At the GW (G₀W₀@PBE) level, cubic LiPZn (F-43m, cubic) (-2% biaxial strain parallel to (001)) shows a calculated smallest direct gap of 2.334 eV.
At the HSE06@PBE level, orthorhombic Mo3Te8W (Pmm2, orthorhombic) shows a calculated smallest direct gap of 1.209 eV.
According to GW (G₀W₀@PBEsol), trigonal CdHgS3Zn (P3m1, trigonal) has a calculated smallest direct gap of 1.014 eV.
In the lab, CuCl (F-43m) shows a band gap of 3.4 eV (sphalerite, 4.2 K, direct). At the GW (G₀W₀@PBEsol) level, zinc-blende CuCl (F-43m) shows a calculated smallest direct gap of 1.680 eV.